First-principles data

| Compound | Space group | System | experimental value | Functional | Remark | Result |
|---|---|---|---|---|---|---|
| La6Al2CO | No. 225 | - | - | PET-OMAD-S (machine-learned potential) | - | elastic-constant Debye temperature TD 240.8 K |
| CuAl2-type AgIn2 | - | (110) biaxial strain, ε = -1.5% | unstrained AgIn2 (C16, I4/mcm): band gap = 0 eV (a metal, no gap) | r2SCAN+D4+SOC | - | computed E_gap 0.00 eV |
| Cs2KAt3 | No. 164 | - | - | DFT (r2SCAN) | - | static dielectric constant κ 5.3 |
| V-Ga-Ru compound VGaRu2 | No. 123 | - | - | DFT (r2SCAN) | without LO-TO splitting | top zone-centre optical mode 272 cm-1 |
| K5H4F | R-3m | - | - | AM05 | - | compression modulus 17 GPa |
| copper aluminum indium selenide (Cu2AlInSe4) | No. 82 | - | - | DFT-LDA | - | average volume per atom 21.9 Å3/atom |
| BaCuP | I41md | - | - | PET-OMat-S (machine-learned potential) | - | compression modulus 58 GPa |
| SrAlGaB2O7 | No. 146 | - | - | MACE-MPA-0 (machine-learned potential) | - | average volume per atom 14.7 Å3/atom |
| tantalum zirconium germanide (Ta2ZrGe6) | No. 21 | - | - | DFT (r2SCAN) | - | average volume per atom 16.6 Å3/atom |
| CaSnS2 | P4/mmm | -3% biaxial strain in the (001) plane | - | DFT (r2SCAN) | - | length of lattice vector a 3.951 Å; lattice constant c 5.808 Å; mass density 4.083 g/cc; mean NN distance 2.794 Å; shortest center-to-vertex distance in the S coordination polyhedron 2.794 Å; longest S–X distance (X = first-shell neighbor) 2.904 Å |
| HgSnSe | P3m1 | - | - | DFT-LDA | without LO-TO splitting | top zone-centre optical mode 137 cm-1 |
| half-Heusler TiPtGe | No. 216 | (110) in-plane biaxial strain of +3%, no out-of-plane cell relaxation | - | TPSS | - | strain energy Es 31.92 meV per atom; mean biaxial stress (tension positive) 9.367 GPa |
| cesium sodium mercury sulfide (CsNaHgS2) | No. 119 | - | - | mBEEF | - | average volume per atom 29.0 Å3/atom |
| vanadium tungsten molybdenum silicide (VWMo2Si8) | No. 123 | - | - | DFT (PBEsol) | - | compression modulus 214 GPa |
| SrCa2NSb | No. 123 | - | - | hybrid DFT (HSE06) | - | computed direct band gap 0.944 eV |
| yttrium lutetium mercury oxide (YLuHgO2) | No. 107 | - | - | DFT (PBEsol) | - | average volume per atom 17.5 Å3/atom |